First-principles data

r²SCAN predicts that a (111)-oriented ZrCa$_2$O$_4$ surface (Pbam) has a CBM depth below vacuum (semi-local functional) of 0.93 eV and an ionisation potential from a semi-local functional of 5.31 eV. r²SCAN+rVV10 predicts that a (001)-oriented stannite-type ZnCu$_2$GeS$_4$ surface has a CBM depth below vacuum (semi-local functional) of 3.87 eV and an ionisation potential from a semi-local functional of 4.82 eV. r²SCAN+rVV10 predicts that a (001)-oriented MoSmO$_4$Br surface (C2/m) (remark: 4f levels left out) has a CBM depth below vacuum (semi-local functional) of 5.20 eV and an ionisation potential from a semi-local functional of 7.24 eV. r²SCAN+rVV10 predicts that a (111)-oriented double perovskite Ba$_2$NaIO$_6$ surface has a CBM depth below vacuum (semi-local functional) of 0.82 eV and an ionisation potential from a semi-local functional of 4.18 eV. r²SCAN+rVV10 predicts that the (112) surface of AlPO4 (I-4) (remark: edges about 1.4 eV deeper on a face of like energy) has a CBM depth below vacuum (semi-local functional) of 2.64 eV and an ionisation potential from a semi-local functional of 9.14 eV. r²SCAN+rVV10 predicts that a (100)-oriented AlYO$_3$ perovskite surface (remark: about 0.4 eV less on a face of like energy) has a CBM depth below vacuum (semi-local functional) of 0.88 eV and an ionisation potential from a semi-local functional of 7.12 eV. r²SCAN+rVV10 predicts that a (110)-oriented Ga$_2$InAg$_3$Te$_6$ surface (I$\bar{4}$) has a CBM depth below vacuum (semi-local functional) of 4.28 eV and an ionisation potential from a semi-local functional of 5.13 eV. r²SCAN predicts that a (110)-oriented NbTaO$_2$N$_2$ surface (C2/m) has a CBM depth below vacuum (semi-local functional) of 4.63 eV and an ionisation potential from a semi-local functional of 6.96 eV. r²SCAN predicts that a (01$\bar{1}$2)-oriented Y$_2$C$_3$N$_6$ surface (R$\bar{3}$c) has a CBM depth below vacuum (semi-local functional) of 2.16 eV and an ionisation potential from a semi-local functional of 6.58 eV. r²SCAN+rVV10 predicts that a (001)-oriented Sm$_2$O$_2$Te surface (I4/mmm) (remark: about 1.8 eV less on a face of like energy; 4f levels left out) has a CBM depth below vacuum (semi-local functional) of 4.46 eV and an ionisation potential from a semi-local functional of 6.31 eV. r²SCAN+rVV10 gives a (210)-oriented MnCd$_4$SeS$_4$ surface (I$\bar{4}$) a CBM depth below vacuum (semi-local functional) of 4.59 eV and an ionisation potential from a semi-local functional of 5.72 eV. r²SCAN+rVV10 predicts that a (0001)-oriented WGd$_6$O$_{12}$ surface (R$\bar{3}$) has a CBM depth below vacuum (semi-local functional) of 2.82 eV and an ionisation potential from a semi-local functional of 6.03 eV.